Formula & Space group & System & Functional & Remark & Result \\
\hline
ordered PbCuCrTe$_{0.5}$S$_{2.5}$ & Pm & - & DFT-PBEsol & - & mean atomic volume 19.6 Å³/atom \\
Co$_2$RuMgC & P4/mmm & under biaxial strain of +3% in the (001) plane, other dimensions fixed & DFT (LDA) & - & magnetic moment 0.36 Bohr magnetons per atom \\
CaIn2Bi2 & P63/mmc & - & DFT-PBEsol & without LO-TO splitting & highest Γ-point phonon frequency 177 1/cm \\
AlB$_3$N$_3$P & P$\bar{6}$m2 & - & RPA@r²SCAN & - & E$_f$ 1.50 eV atom⁻¹ \\
In$_2$CN$_2$O$_2$ & P6$_3$/mmc & - & DFT-r2SCAN & - & E$_f$ -0.87 eV atom⁻¹ \\
CaPb3 & Pm-3m & -1% biaxial strain in the (001) plane & PET-OMat-S (machine-learned potential) & - & strain energy 0.406 meV/atom; mean in-plane normal stress in the tension-positive convention -0.211 GPa \\
Na$_2$SiMoN$_4$ & I$\bar{4}$ & +3% biaxial strain parallel to (001) & DFT-HSE06 & - & cell parameter a 5.324 angstrom; unit-cell edge length c 7.830 angstrom; ρ 3.383 g/cm^3; mean nearest-neighbour distance 1.960 angstrom; shortest bond length from Mo to its first coordination sphere 1.839 angstrom; longest Mo bond length in the first coordination shell 1.839 angstrom \\
Hf3Rh & Cmcm & on the lattice of Ti3Rh & PET-OMat-S (machine-learned potential) & - & B$_0$ 272 GPa \\